Relaxed structures from a DFT study of one Ne atom in amorphous ZrSiO4

They can include metastable forms, forms that only their symmetry keeps from distorting, and reference structures, such as a clean host or a free molecule. Many lattices were held, and may come from another functional. Learned potentials proposed many of the starting structures, and made any amorphous part.

A cell of the film with one added Ne (1 Ne, 72 O, 18 Si and 18 Zr atoms), relaxed in r2SCAN+rVV10:
109
Lattice="11.027 0.1144 0.3811 0.112 11.259 0.0168 0.3667 0.0094 11.611" pbc="T T T"
Ne 4.769 3.572 0.312
Zr 6.868 9.59 0.311
Zr 1.824 8.148 0.51
O 2.967 1.825 0.812
Si 8.831 4.538 0.821
Zr 9.829 7.779 0.815
O 6.336 1.697 0.906
Zr 10.126 1.745 1.045
O 2.192 4.178 0.999
O 3.728 7.17 1.053
O 4.966 10.021 1.124
Zr 3.392 11.054 1.437
O 7.397 4.843 1.502
O 0.652 6.536 1.477
O 7.928 8.396 1.545
O 0.134 0.282 1.825
O 10.042 3.915 1.806
O 11.117 9.072 1.952
O 7.195 10.714 2.116
Si 7.031 1.063 2.19
O 2.669 9.364 2.213
Zr 0.587 4.829 2.377
O 8.571 1.563 2.502
Zr 3.454 3.295 2.61
O 5.119 4.379 2.645
Si 6.427 5.341 2.713
O 5.957 6.899 2.715
Zr 4.341 8.188 2.806
O 4.061 1.165 2.9
Si 10.978 10.259 3.032
O 1.366 2.85 3.088
O 2.482 5.053 3.438
O 9.398 10.223 3.475
O 8.975 7.321 3.581
Zr 7.647 8.952 3.597
O 6.481 1.449 3.719
O 5.474 9.423 3.857
O 7.408 5.149 4.032
O 0.741 9.947 4.072
Si 4.923 1.404 4.267
O 10.159 5.077 4.33
O 3.3 7.441 4.271
Si 8.755 5.981 4.437
Zr 8.732 0.711 4.531
Si 0.911 2.183 4.526
O 10.496 1.611 4.672
O 4.383 2.879 4.679
Si 2.775 5.997 4.739
O 2.148 1.218 4.925
O 7.453 10.51 5.178
O 1.282 6.161 5.415
O 6.994 8.026 5.352
O 4.706 0.397 5.481
O 0.788 3.339 5.664
O 3.854 5.337 5.717
Zr 5.691 9.658 5.946
Si 11.301 10.031 6.027
O 8.773 6.138 6.068
O 9.803 10.638 6.071
O 0.286 8.418 6.241
O 8.191 1.489 6.28
Zr 10.466 4.843 6.538
Zr 2.794 0.363 6.588
Zr 4.654 3.818 6.648
O 1.141 10.854 6.614
O 3.719 9.798 6.679
O 6.566 3.374 6.843
Si 1.001 7.084 6.794
Zr 7.428 7.323 7.266
Si 7.925 2.679 7.355
O 9.165 3.688 7.436
O 5.517 8.128 7.434
O 3.56 2.247 7.548
O 2.412 7.224 7.494
Zr 8.464 10.905 7.595
O 6.335 10.945 7.697
O 10.975 6.199 7.892
O 8.242 8.945 7.873
O 4.795 4.698 8.403
Zr 3.663 8.483 8.384
O 7.91 1.68 8.662
O 7.068 6.013 8.72
O 2.005 9.543 8.901
O 9.858 10.93 8.969
O 2.494 0.746 9.198
Si 3.609 1.946 9.161
Si 5.777 11.066 9.232
Si 6.006 5.038 9.436
O 4.627 10.024 9.45
O 5.083 1.348 9.536
O 6.74 3.703 9.973
Si 1.989 10.671 9.999
O 3.192 3.149 10.131
O 3.595 7.684 10.349
O 7.031 11.034 10.295
Si 10.002 10.76 10.534
O 0.499 11.033 10.565
Zr 7.513 2.063 10.66
O 5.328 5.708 10.752
O 0.739 7.956 10.864
O 9.355 9.405 11.15
Si 4.885 7.168 11.214
O 6.203 8.098 11.169
O 0.978 2.436 11.311
O 9.171 0.729 11.38
O 2.715 10.285 11.412
O 9.047 3.206 11.506
Si 2.468 2.929 11.577
O 9.721 5.941 11.842

A cell of the film with one added Ne (1 Ne, 72 O, 18 Si and 18 Zr atoms), relaxed in r2SCAN+rVV10:
109
Lattice="11.027 0.1144 0.3811 0.112 11.259 0.0168 0.3667 0.0094 11.611" pbc="T T T"
Zr 6.815 9.519 0.338
Zr 1.778 8.144 0.544
O 3.066 1.867 0.824
Si 8.838 4.501 0.836
Zr 9.793 7.752 0.887
O 6.276 1.71 0.95
O 2.18 4.173 1.009
Zr 10.114 1.716 1.061
O 3.645 7.147 1.09
O 4.923 9.962 1.152
Zr 3.375 11.038 1.448
O 7.407 4.831 1.497
O 0.624 6.521 1.524
O 7.867 8.342 1.594
O 10.042 3.859 1.817
O 0.111 0.258 1.857
O 11.083 9.048 2.003
O 7.161 10.69 2.108
Si 7.002 1.038 2.2
O 2.634 9.368 2.239
Zr 0.574 4.801 2.399
O 8.544 1.535 2.515
O 5.116 4.283 2.517
Zr 3.445 3.247 2.602
Si 6.39 5.289 2.676
O 5.87 6.826 2.704
Zr 4.311 8.17 2.816
O 4.033 1.107 2.929
O 1.34 2.812 3.085
Si 10.947 10.244 3.072
O 2.482 5.018 3.44
O 9.362 10.206 3.507
O 8.926 7.288 3.619
Zr 7.615 8.929 3.641
O 6.463 1.399 3.742
O 5.456 9.393 3.877
O 7.344 5.105 4.02
O 0.707 9.929 4.111
Si 4.902 1.365 4.286
O 10.102 5.039 4.332
O 3.276 7.423 4.284
Si 0.882 2.151 4.523
Si 8.689 5.932 4.45
Zr 8.69 0.695 4.556
O 10.455 1.593 4.689
O 4.381 2.855 4.677
Si 2.76 5.972 4.737
O 2.112 1.181 4.933
O 7.424 10.472 5.218
O 1.256 6.141 5.387
O 6.935 7.975 5.372
O 4.679 0.366 5.505
O 0.767 3.314 5.655
O 3.834 5.313 5.725
Zr 5.652 9.619 5.978
O 8.694 6.065 6.086
Si 11.262 10.008 6.064
O 9.769 10.627 6.104
O 8.134 1.462 6.308
Zr 10.426 4.793 6.529
Zr 2.761 0.34 6.601
O 11.263 8.5 6.641
Zr 4.626 3.79 6.659
O 3.684 9.777 6.715
O 1.107 10.825 6.652
Si 0.973 7.047 6.775
O 6.542 3.379 6.882
Zr 7.341 7.253 7.289
Si 7.889 2.653 7.389
O 5.448 8.078 7.447
O 9.147 3.641 7.466
O 2.376 7.202 7.487
O 3.532 2.21 7.551
Zr 8.407 10.868 7.61
O 6.285 10.911 7.73
O 8.142 8.906 7.835
O 10.97 6.136 7.868
O 4.703 4.63 8.436
Zr 3.609 8.452 8.418
O 7.857 1.663 8.7
O 6.924 5.972 8.773
O 1.957 9.513 8.94
O 9.778 10.854 9.008
O 2.452 0.724 9.201
Si 3.577 1.918 9.166
Si 5.734 11.024 9.269
Si 5.883 4.978 9.504
O 4.595 9.971 9.489
O 5.035 1.303 9.556
Ne 9.306 7.193 9.602
Si 1.938 10.661 10.017
O 3.178 3.131 10.132
O 6.617 3.654 10.068
O 6.98 10.993 10.342
O 3.541 7.643 10.378
Si 9.943 10.734 10.576
O 0.446 11.019 10.58
Zr 7.46 2.041 10.708
O 5.193 5.606 10.838
O 0.681 7.944 10.913
O 6.149 8.005 11.213
O 9.307 9.396 11.233
Si 4.81 7.1 11.259
O 9.129 0.718 11.407
O 1.022 2.354 11.37
O 2.671 10.295 11.433
O 9.034 3.185 11.504
Si 2.495 2.922 11.594
O 9.754 5.907 11.896

A cell of the film with one added Ne (1 Ne, 72 O, 18 Si and 18 Zr atoms), relaxed in r2SCAN+rVV10:
109
Lattice="10.8465 -0.001 -0.0939 0.0028 11.5066 -0.1715 -0.0939 -0.1767 11.2405" pbc="T T T"
Zr 10.603 0.555 0.04
Si 5.473 2.199 0.169
O 8.983 3.399 0.167
Si 2.293 7.494 0.329
O 9.253 8.353 0.368
O 6.599 1.087 0.488
O 6.262 6.483 0.468
O 3.607 6.675 0.747
O 7.916 10.416 0.892
O 8.999 5.78 1.009
O 9.156 1.106 1.325
Si 5.072 7.041 1.374
Si 7.686 0.471 1.522
Zr 2.909 1.207 1.485
O 1.957 2.95 1.539
O 5.121 8.655 1.502
O 4.851 2.728 1.583
Si 8.866 4.21 1.58
O 1.361 7.99 1.552
Si 8.814 9.296 1.651
Zr 0.116 6.186 1.811
O 3.575 10.845 1.847
O 0.809 0.653 2.004
O 7.436 3.921 2.222
O 10.343 4.197 2.319
O 10.14 10.085 2.321
Si 4.299 9.588 2.568
O 5.093 6.235 2.809
O 8.053 8.465 2.767
O 7.252 0.506 3.067
Zr 5.531 4.037 3.06
O 1.612 5.679 3.068
O 10.413 7.426 3.066
Si 0.093 11.406 3.071
O 3.281 8.487 3.304
Zr 1.622 3.612 3.353
Zr 1.147 8.744 3.563
O 5.302 10.121 3.693
O 2.802 1.849 3.816
O 3.576 4.39 3.77
O 1.305 10.685 3.85
O 9.998 0.819 4.082
O 5.348 2.048 4.152
Zr 3.383 6.434 4.173
O 8.539 5.705 4.264
Zr 8.893 7.655 4.451
Zr 6.12 0.157 4.684
O 8.587 3.043 4.724
O 6.313 4.423 4.793
Si 3.926 1.99 4.985
O 10.492 9.031 5.041
Si 7.884 4.489 5.1
O 1.73 7.494 5.092
Si 9.094 1.587 5.166
O 0.773 3.133 5.152
O 7.582 8.778 5.384
O 7.894 0.663 5.803
O 4.249 0.638 5.863
O 4.02 6.525 5.995
O 3.895 3.206 6.061
O 9.836 6.924 6.439
O 5.924 10.503 6.387
Ne 0.959 11.213 6.358
O 9.921 1.755 6.602
Si 0.376 2.869 6.688
O 8.027 4.809 6.675
Zr 0.539 8.165 6.667
Si 6.997 9.333 6.732
O 10.655 4.216 7.246
O 1.449 2.176 7.642
Si 4.433 3.441 7.571
O 6.296 8.157 7.576
O 2.34 8.535 7.722
O 8.153 10.021 7.699
O 6.056 3.53 7.797
Zr 9.34 5.585 7.837
Zr 4.656 0.047 7.918
Zr 3.434 6.693 7.885
Zr 8.274 0.635 8.034
O 3.799 4.762 8.18
O -0.051 9.375 8.252
O 6.462 0.876 8.443
O 4.037 2.07 8.375
O 2.695 11.356 8.417
O 1.412 6.128 8.528
O 8.392 2.788 8.955
O 5.007 9.983 8.986
Si 5.713 8.536 9.075
Si 6.909 3.647 9.153
O 9.19 7.231 9.166
O 4.677 7.323 9.306
Zr 1.713 9.824 9.289
Zr 2.244 1.845 9.446
O 7.589 5.118 9.394
Zr 9.195 9.281 9.532
O 10.342 4.635 9.726
Si 1.135 5.091 9.737
O 9.03 -0.057 9.764
O 10.753 2.004 9.945
Si 9.647 3.159 10.017
O 2.01 3.796 9.97
O 7.045 8.501 10.031
O 6.051 3.149 10.433
O 2.451 8.457 10.505
O 0.011 9.961 10.667
Zr 7.851 6.685 10.779
O 1.715 0.409 10.923
O 3.974 1.375 10.871
O 1.15 6.068 11.108

A cell of the film with one added Ne (1 Ne, 72 O, 18 Si and 18 Zr atoms), relaxed in r2SCAN+rVV10:
109
Lattice="10.8465 -0.001 -0.0939 0.0028 11.5066 -0.1715 -0.0939 -0.1767 11.2405" pbc="T T T"
Zr 10.607 0.542 0.04
Si 5.471 2.2 0.163
O 8.985 3.392 0.167
Si 2.291 7.496 0.335
O 9.245 8.356 0.369
O 6.598 1.09 0.485
O 6.264 6.488 0.473
O 3.609 6.681 0.751
O 7.907 10.416 0.904
O 9.002 5.779 1.004
O 9.159 1.102 1.316
Si 5.074 7.051 1.377
Si 7.686 0.476 1.52
Zr 2.91 1.208 1.479
O 1.945 2.94 1.539
O 5.127 8.665 1.501
O 4.846 2.738 1.572
Si 8.871 4.208 1.576
O 1.354 7.988 1.556
Si 8.811 9.297 1.655
Zr 0.115 6.189 1.817
O 3.563 10.845 1.845
O 0.817 0.632 2.005
O 7.441 3.922 2.219
O 10.344 4.196 2.319
O 10.14 10.084 2.327
Si 4.298 9.593 2.564
O 5.092 6.246 2.812
O 8.053 8.463 2.771
Zr 5.539 4.049 3.049
O 7.25 0.526 3.063
O 1.61 5.677 3.072
O 10.416 7.431 3.073
Si 0.088 11.411 3.082
O 3.277 8.488 3.29
Zr 1.622 3.609 3.352
Zr 1.14 8.757 3.567
O 5.295 10.141 3.688
O 2.812 1.858 3.819
O 3.577 4.392 3.764
O 1.277 10.701 3.905
O 9.977 0.84 4.056
O 5.359 2.083 4.141
Zr 3.376 6.434 4.171
O 8.553 5.705 4.263
Zr 8.893 7.654 4.455
Zr 6.12 0.178 4.679
O 8.58 3.051 4.747
O 6.313 4.449 4.785
Si 3.942 2.03 4.98
O 0.77 3.132 5.147
Si 7.882 4.501 5.106
O 1.72 7.502 5.085
O 10.482 9.037 5.05
Si 9.088 1.588 5.165
O 7.568 8.763 5.385
Ne 3.319 9.778 5.716
O 7.889 0.665 5.8
O 4.293 0.693 5.867
O 3.995 6.522 6.003
O 3.896 3.24 6.065
O 9.842 6.915 6.44
O 5.929 10.514 6.381
O 9.933 1.723 6.593
Si 0.376 2.848 6.681
O 8.017 4.835 6.679
Zr 0.531 8.165 6.67
Si 6.987 9.333 6.727
O 10.637 4.184 7.247
O 1.456 2.157 7.627
Si 4.441 3.442 7.578
O 6.273 8.163 7.571
O 8.146 10.013 7.695
O 6.066 3.522 7.792
Zr 9.35 5.576 7.841
O 2.313 8.493 7.764
Zr 4.661 0.053 7.914
Zr 3.431 6.677 7.901
Zr 8.276 0.625 8.034
O 3.818 4.755 8.213
O -0.054 9.411 8.23
O 6.466 0.872 8.449
O 4.039 2.068 8.372
O 2.683 11.345 8.38
O 1.41 6.093 8.531
O 8.395 2.783 8.952
O 4.998 9.987 8.985
Si 5.704 8.541 9.075
Si 6.915 3.644 9.151
O 9.2 7.23 9.166
O 4.674 7.326 9.317
Zr 1.71 9.822 9.285
Zr 2.241 1.831 9.434
O 7.595 5.115 9.396
Zr 9.193 9.279 9.522
O 10.345 4.623 9.732
O 9.024 -0.065 9.767
Si 1.138 5.074 9.752
O 10.751 1.99 9.94
Si 9.649 3.148 10.016
O 2.009 3.774 9.979
O 7.047 8.502 10.019
O 6.051 3.148 10.427
O 2.447 8.464 10.518
O 0.007 9.949 10.662
Zr 7.852 6.687 10.778
O 1.719 0.395 10.913
O 3.974 1.368 10.864
O 1.156 6.059 11.116

A cell of the film with one added Ne (1 Ne, 72 O, 18 Si and 18 Zr atoms), relaxed in r2SCAN+rVV10:
109
Lattice="10.8465 -0.001 -0.0939 0.0028 11.5066 -0.1715 -0.0939 -0.1767 11.2405" pbc="T T T"
Zr 10.597 0.562 0.038
Si 5.494 2.138 0.161
O 9.009 3.379 0.156
Si 2.276 7.548 0.346
O 9.278 8.312 0.382
O 6.591 1 0.482
O 6.256 6.525 0.481
O 3.602 6.812 0.842
O 7.976 10.387 0.875
O 8.993 5.763 1.001
O 9.151 1.1 1.332
Si 5.099 7.099 1.421
Si 7.695 0.43 1.52
Zr 2.915 1.202 1.468
O 1.961 2.941 1.52
O 1.308 8.021 1.549
O 4.877 2.676 1.578
Si 8.875 4.19 1.568
O 5.194 8.707 1.57
Si 8.851 9.269 1.661
Zr 0.106 6.199 1.804
O 3.572 10.849 1.857
O 0.821 0.628 2.002
O 7.444 3.901 2.206
O 10.351 4.193 2.31
O 10.167 10.062 2.346
Si 4.295 9.606 2.599
O 5.119 6.246 2.828
O 8.068 8.463 2.78
Zr 5.536 4.025 3.042
O 1.616 5.682 3.041
O 7.241 0.453 3.059
O 10.417 7.407 3.095
Si 0.108 11.402 3.085
Zr 1.619 3.615 3.335
O 3.266 8.488 3.293
Zr 1.137 8.75 3.584
O 3.581 4.392 3.739
O 2.8 1.859 3.814
O 5.249 10.135 3.763
O 1.295 10.695 3.913
O 9.99 0.83 4.055
O 5.349 2.052 4.149
Zr 3.386 6.433 4.158
O 8.533 5.699 4.262
Zr 8.891 7.646 4.469
Zr 6.119 0.167 4.696
O 8.58 3.036 4.724
O 6.31 4.413 4.778
Si 3.925 2.001 4.984
O 0.765 3.163 5.14
Si 7.878 4.482 5.095
O 1.727 7.485 5.096
O 10.49 9.025 5.069
Si 9.096 1.581 5.157
O 7.567 8.76 5.399
O 7.902 0.653 5.795
O 4.256 0.66 5.875
O 4.03 6.536 5.979
O 3.896 3.226 6.051
O 9.833 6.904 6.438
O 5.922 10.51 6.398
O 9.935 1.735 6.584
Si 0.379 2.86 6.673
O 8.019 4.802 6.67
Zr 0.541 8.147 6.684
Si 6.983 9.329 6.741
O 10.649 4.187 7.271
O 1.461 2.141 7.596
Si 4.426 3.458 7.565
O 6.267 8.163 7.588
O 2.342 8.548 7.72
O 8.142 10.014 7.707
O 6.047 3.546 7.805
Zr 9.332 5.575 7.835
Zr 4.657 0.06 7.92
Zr 3.44 6.718 7.867
Zr 8.284 0.63 8.024
O 3.783 4.782 8.161
O -0.058 9.39 8.245
O 6.473 0.893 8.423
O 4.033 2.089 8.374
O 2.68 11.362 8.375
O 1.391 6.159 8.507
O 8.418 2.794 8.927
O 5.005 10.001 9
Si 6.924 3.621 9.148
Si 5.7 8.548 9.093
O 9.172 7.234 9.156
O 4.657 7.337 9.321
Zr 1.698 9.851 9.279
Zr 2.228 1.842 9.415
O 7.58 5.102 9.408
Zr 9.182 9.284 9.539
O 10.331 4.663 9.737
Si 1.123 5.12 9.718
O 9.026 -0.052 9.762
O 10.76 2.002 9.922
O 1.956 3.791 9.902
Si 9.664 3.165 9.999
O 7.042 8.504 10.038
O 6.128 3.055 10.431
O 2.432 8.495 10.507
O -0.008 9.967 10.671
Zr 7.849 6.676 10.778
O 1.711 0.397 10.9
O 3.979 1.355 10.852
Ne 4.154 4.54 10.951
O 1.19 6.077 11.105

A cell of the film with one added Ne (1 Ne, 72 O, 18 Si and 18 Zr atoms), relaxed in r2SCAN+rVV10:
109
Lattice="10.8465 -0.001 -0.0939 0.0028 11.5066 -0.1715 -0.0939 -0.1767 11.2405" pbc="T T T"
Zr 10.635 0.534 0.049
Ne 5.331 10.586 -0.03
Si 5.476 2.252 0.187
O 8.945 3.423 0.187
Si 2.308 7.481 0.324
O 9.232 8.411 0.337
O 6.67 1.221 0.523
O 6.271 6.505 0.48
O 3.614 6.641 0.734
O 7.902 10.471 0.92
O 9.003 5.812 1.012
O 9.21 1.13 1.335
Si 5.065 7.024 1.386
Si 7.726 0.536 1.542
Zr 2.912 1.213 1.51
O 5.074 8.629 1.543
O 4.832 2.767 1.596
O 1.933 2.941 1.555
Si 8.851 4.244 1.593
O 1.393 7.992 1.554
Si 8.8 9.327 1.641
Zr 0.129 6.186 1.811
O 3.522 10.836 1.912
O 0.831 0.62 2.024
O 7.425 3.962 2.245
O 10.329 4.217 2.33
O 10.133 10.093 2.331
Si 4.28 9.584 2.605
O 8.049 8.442 2.721
O 5.08 6.219 2.821
O 7.293 0.564 3.087
Zr 5.525 4.044 3.086
O 1.61 5.671 3.07
O 10.421 7.435 3.059
Si 0.089 11.411 3.099
Zr 1.61 3.606 3.368
O 3.277 8.494 3.369
Zr 1.148 8.757 3.575
O 5.333 10.129 3.674
O 2.792 1.84 3.811
O 3.561 4.381 3.791
O 1.271 10.695 3.928
O 9.986 0.839 4.084
O 5.339 2.041 4.144
Zr 3.364 6.422 4.183
O 8.5 5.72 4.28
Zr 8.89 7.662 4.421
Zr 6.141 0.163 4.675
O 8.601 3.062 4.741
O 6.301 4.404 4.829
Si 3.92 1.971 4.977
O 10.493 9.023 5.039
Si 7.873 4.492 5.123
O 1.706 7.465 5.088
Si 9.091 1.599 5.181
O 0.781 3.128 5.172
O 7.652 8.91 5.301
O 4.245 0.613 5.841
O 7.882 0.695 5.825
O 4.004 6.495 6.004
O 3.893 3.177 6.062
O 9.805 6.918 6.431
O 5.946 10.504 6.356
O 9.93 1.738 6.614
Si 0.381 2.85 6.706
O 8.026 4.804 6.696
Zr 0.52 8.143 6.657
Si 7.052 9.361 6.679
O 10.652 4.195 7.265
O 6.415 8.118 7.482
Si 4.426 3.414 7.572
O 1.45 2.148 7.658
O 2.326 8.492 7.706
O 8.18 10.044 7.679
O 6.047 3.53 7.802
Zr 9.349 5.581 7.846
Zr 4.65 0.018 7.872
Zr 3.401 6.645 7.88
Zr 8.267 0.646 8.059
O 3.752 4.715 8.178
O -0.039 9.398 8.211
O 4.043 2.041 8.375
O 2.687 11.339 8.406
O 6.444 0.83 8.461
O 1.377 6.104 8.537
O 4.964 9.866 8.801
O 8.367 2.792 8.98
Si 5.753 8.469 8.953
Si 6.895 3.676 9.159
O 4.749 7.238 9.207
O 9.221 7.231 9.172
Zr 1.734 9.789 9.252
O 7.587 5.143 9.391
Zr 2.263 1.836 9.455
Zr 9.218 9.286 9.501
O 10.326 4.623 9.748
O 9.03 -0.068 9.783
Si 1.115 5.072 9.753
O 10.729 1.998 9.975
Si 9.624 3.151 10.047
O 1.993 3.778 9.989
O 7.042 8.505 9.969
O 6.015 3.209 10.433
O 2.486 8.415 10.474
O 0.049 9.946 10.632
Zr 7.852 6.711 10.777
O 1.736 0.427 10.944
O 3.998 1.379 10.894
O 1.149 6.061 11.116

A cell of the film with one added Ne (1 Ne, 72 O, 18 Si and 18 Zr atoms), relaxed in r2SCAN+rVV10:
109
Lattice="10.8465 -0.001 -0.0939 0.0028 11.5066 -0.1715 -0.0939 -0.1767 11.2405" pbc="T T T"
O 1.233 6.153 -0.079
Zr 10.581 0.536 0.008
Si 5.486 2.22 0.175
O 8.861 3.433 0.152
Si 2.296 7.417 0.322
O 9.25 8.428 0.329
O 6.643 1.128 0.444
O 6.279 6.478 0.489
Ne 0.376 3.019 0.633
O 3.622 6.615 0.739
O 9.016 5.818 1.016
O 7.842 10.439 0.971
O 9.166 1.112 1.307
Si 5.072 7.02 1.382
Si 7.68 0.512 1.529
Zr 2.929 1.23 1.515
O 1.395 7.966 1.542
O 5.098 8.637 1.48
O 4.932 2.712 1.621
Si 8.829 4.249 1.581
Si 8.809 9.332 1.637
O 2.281 3.068 1.727
O 3.579 10.846 1.84
Zr 0.135 6.157 1.866
O 0.807 0.742 2.018
O 7.415 3.981 2.258
O 10.154 10.131 2.274
O 10.292 4.221 2.36
Si 4.32 9.596 2.553
O 8.078 8.443 2.73
O 5.08 6.24 2.83
O 7.246 0.616 3.073
Zr 5.521 4.031 3.106
O 1.621 5.69 3.148
O 10.437 7.458 3.06
Si 0.083 -0.048 3.237
O 3.298 8.524 3.319
Zr 1.698 3.631 3.485
Zr 1.161 8.794 3.53
O 5.357 10.136 3.645
O 2.777 1.807 3.919
O 3.599 4.425 3.889
O 1.282 10.732 3.867
O 9.963 0.833 4.081
O 5.33 2.05 4.208
Zr 3.386 6.469 4.209
O 8.536 5.707 4.273
Zr 8.895 7.652 4.418
Zr 6.14 0.165 4.689
O 8.586 3.047 4.777
O 6.314 4.427 4.832
Si 3.918 1.946 5.048
O 10.478 9.065 5.004
Si 7.886 4.496 5.125
O 1.736 7.556 5.063
Si 9.078 1.579 5.193
O 0.737 3.126 5.203
O 7.614 8.813 5.338
O 7.882 0.657 5.833
O 4.273 0.595 5.901
O 3.841 3.172 6.101
O 3.956 6.496 6.064
O 9.867 6.904 6.41
O 5.933 10.464 6.376
O 9.919 1.697 6.63
Zr 0.519 8.191 6.609
Si 0.367 2.811 6.731
O 8.036 4.839 6.693
Si 7.049 9.334 6.707
O 10.643 4.139 7.324
O 6.39 8.13 7.546
O 1.479 2.091 7.617
Si 4.388 3.42 7.595
O 2.325 8.473 7.691
O 8.207 10.026 7.662
O 5.996 3.6 7.782
Zr 9.372 5.585 7.841
Zr 4.702 -0.003 7.923
Zr 3.374 6.628 7.946
Zr 8.328 0.635 8.098
O 3.681 4.685 8.243
O -0.033 9.405 8.196
O 6.49 0.835 8.419
O 4.077 2.021 8.391
O 2.712 11.305 8.459
O 1.341 6.076 8.583
O 8.261 2.824 8.922
Si 5.752 8.476 9.025
O 5.001 9.901 8.951
Si 6.832 3.719 9.145
O 9.229 7.208 9.173
Zr 1.745 9.733 9.23
O 4.736 7.247 9.251
Zr 2.288 1.807 9.415
O 7.546 5.169 9.388
Zr 9.228 9.254 9.502
O 10.479 1.871 9.727
O 8.915 11.329 9.69
O 10.268 4.592 9.764
Si 1.059 5.024 9.773
Si 9.51 3.128 9.982
O 1.895 3.699 9.998
O 7.061 8.488 10.01
O 5.978 3.2 10.418
O 2.443 8.313 10.43
O 0.089 9.971 10.607
Zr 7.857 6.699 10.788
O 3.99 1.373 10.903
O 1.668 0.602 10.984

A cell of the film with one added Ne (1 Ne, 72 O, 18 Si and 18 Zr atoms), relaxed in r2SCAN+rVV10:
109
Lattice="10.8465 -0.001 -0.0939 0.0028 11.5066 -0.1715 -0.0939 -0.1767 11.2405" pbc="T T T"
Zr 10.613 0.481 -0.014
Si 5.416 2.227 0.198
O 9.121 3.405 0.293
Si 2.36 7.548 0.286
O 9.17 8.504 0.295
O 6.267 6.517 0.427
O 6.472 1.057 0.537
O 3.632 6.659 0.697
O 9.044 5.901 0.875
O 9.044 0.84 1.12
O 7.546 10.305 1.178
Si 5.079 7.048 1.345
Zr 2.818 1.19 1.508
O 1.454 8.077 1.521
O 5.072 8.659 1.472
Si 7.56 0.409 1.552
O 4.821 2.811 1.595
O 1.816 2.922 1.595
Si 8.886 4.402 1.572
Zr 0.183 6.293 1.722
Si 8.666 9.256 1.681
O 3.557 10.865 1.877
O 0.749 0.488 1.992
O 7.457 4.088 2.195
O 10.334 4.515 2.373
O 9.976 10.037 2.372
Ne 10.125 2.321 2.633
Si 4.322 9.612 2.565
O 8.044 8.204 2.7
O 5.122 6.239 2.778
O 1.723 5.768 2.966
O 7.302 0.712 3.113
Zr 5.565 4.063 3.051
O 10.471 7.437 3.058
Si 0.035 11.274 3.096
Zr 1.637 3.71 3.373
O 3.357 8.511 3.38
Zr 1.225 8.661 3.625
O 5.399 10.179 3.603
O 2.752 1.888 3.826
O 3.603 4.406 3.801
O 1.283 10.599 3.861
O 5.303 2.08 4.125
O 9.986 0.627 4.212
Zr 3.475 6.437 4.184
O 8.557 5.678 4.318
Zr 8.941 7.617 4.439
Zr 6.12 0.224 4.667
O 8.632 2.998 4.676
O 6.345 4.375 4.802
Si 3.897 2.02 4.974
O 0.751 3.189 5.145
Si 7.917 4.426 5.105
O 1.809 7.374 5.141
O 10.586 8.913 5.089
Si 9.094 1.542 5.182
O 7.67 8.885 5.275
O 4.236 0.655 5.831
O 7.852 0.707 5.847
O 4.17 6.516 5.994
O 3.895 3.215 6.075
O 5.928 10.522 6.328
O 9.788 6.86 6.451
O 9.922 1.757 6.613
Si 7.052 9.386 6.63
Si 0.385 2.863 6.683
O 8.059 4.66 6.692
Zr 0.583 8.001 6.71
O 10.687 4.193 7.296
O 6.366 8.195 7.471
O 1.473 2.147 7.602
Si 4.433 3.436 7.587
O 8.196 10.064 7.616
O 2.404 8.503 7.687
O 6.051 3.528 7.836
Zr 9.32 5.525 7.848
Zr 3.499 6.682 7.839
Zr 4.653 0.058 7.867
Zr 8.275 0.668 8.041
O 3.783 4.752 8.19
O 0.006 9.341 8.158
O 6.453 0.859 8.444
O 4.039 2.065 8.386
O 1.395 6.15 8.45
O 2.681 -0.131 8.547
O 4.966 9.962 8.891
Si 5.753 8.56 8.96
O 8.387 2.793 9.053
O 9.211 7.215 9.137
Si 6.902 3.655 9.193
O 4.782 7.299 9.218
Zr 1.769 9.802 9.208
Zr 2.231 1.853 9.439
O 7.576 5.132 9.396
Zr 9.242 9.269 9.413
O 9.044 -0.111 9.723
O 10.348 4.649 9.748
Si 1.134 5.127 9.685
O 10.751 1.988 9.935
O 1.988 3.818 9.94
O 7.073 8.584 9.925
Si 9.676 3.166 10.081
O 6.053 3.152 10.473
O 2.565 8.493 10.459
O 0.074 9.918 10.558
Zr 7.824 6.768 10.717
O 1.725 0.417 10.928
O 3.905 1.444 10.904
O 1.188 6.157 11.024
